First-principles data

At the WC level, Mn replacing Hf in orthorhombic strontium hafnate in Pnma (site fraction 1/8) (remark: doubtful: it includes the strain energy of another functional's geometry) shows a substitution energy E_sub of 5.76 eV.
At the Hartree-Fock level, W replacing Mo in tetragonal PrTlMo₂O₈ in P4/nnc (site fraction 1/4) shows a total spin magnetic moment of the cell of 4 μ_B and a largest atomic spin magnetic moment of 1.936 μ_B.
At the DFT (r2SCAN) level, the cubic PtZnIn (110) surface in F4̄3m (slab thickness = 6.5 Å) shows a theoretical bandgap of 0.00 eV.
At the vdW-DF2 level, monoclinic MgZnC₂N₄ in P2/m shows a formation energy referenced to the R3̄m phases of MgCN₂ and ZnCN₂ of -0.682 meV per atom.
According to DFT (r2SCAN), a neutral W vacancy in Ta2WSi2 in P4/mbm (30-atom cell) has a mean density of states in a window of roughly ±0.4 eV centred on EF of 0.499 states/eV per atom.
At the BEEF-vdW level, the tetragonal WIr₅Al₄ (110) surface in P4/mmm (slab thickness = 8.2 Å) shows a work function of 5.20 eV.
At the r2SCAN+D4 level, a two-dimensional crystal of monoclinic uranyl metaborate in C2/c (1 ML) shows a VBM depth below vacuum of 8.24 eV.
At the DFT (r2SCAN) level, tetragonal K₂AsOF₅ in I4mm shows an electron effective mass m* of 0.82 m0.
At the HISS level, the (311) surface of diamond cubic Si in Fd-3m (16.4 Å film, hydrogen-capped) shows an electron affinity χ of 3.58 eV.
According to HISS, the tetragonal Y₅Ru₄Ni (110) surface in P4/mmm (slab thickness = 4.8 Å) (remark: doubtful: it includes the strain energy of another functional's geometry) has a surface formation energy of 1.60 J/m².
At the hybrid DFT (HSE06) level, monoclinic SrGeV₂O₈ in C2/m shows a formation energy from the elements of -2.49 eV/atom.
According to DFT (r2SCAN), Cd replacing Ga (12-fold site) in hexagonal YCu₄Ga₆ in P6̄m2 (site fraction 1/18) has a lattice parameter a of 7.085 Å, a cell parameter along the c axis of 3.985 Å, an average distance from the impurity site to the 12 nearest atoms of 2.892 Å and a relative variation of the volume per atom of 1.093 %.
According to HSEsol, the (010) surface of NiCu2Sn4 in C2/m (10.3 Å film) has a work function of 4.52 eV.
At the WC level, a (110) film of Sc2ZnGa (about 9 Å thick, with Al for the outermost Ga) shows a mean density of states in a window of roughly ±0.2 eV centred on EF of 0.983 states/eV per atom.
At the hybrid DFT (HSE06) level, monoclinic CaLaIrZn in C2 shows a theoretical bandgap of 0.00 eV.
At the DFT (PBEsol) level, a (110) film of Mg2AuAg (about 9 Å thick, with Cd for the outermost Ag) (remark: doubtful: the k-mesh, or the interpolation on it, may be too coarse) shows a work function of 4.16 eV.